Simulation summary

ε-SnAg<sub>3</sub> in Pmmn, orthorhombic; LDA (remark: doubtful: it includes the strain energy of another functional's geometry); formation energy: -0.04 eV/atom; vs lab value: formation enthalpy -16.7 kJ/mol (ε, 298 K, nominal composition Ag0.744Sn0.256, tin solution calorimetry)
PbAgAu<sub>4</sub>La<sub>2</sub> in R-3m, rhombohedral; GGA-PBE; formation energy: -0.63 eV/atom
BaCaSn2O6 in P4/mmm, #123; GGA-PBEsol; formation energy: -2.28 eV/atom
Al<sub>2</sub>InScN<sub>4</sub> in Imma, orthorhombic, 62% unlike-species pairs, Imma ordering; SevenNet-l3i5 (machine-learned potential); formation energy: -0.88 eV/atom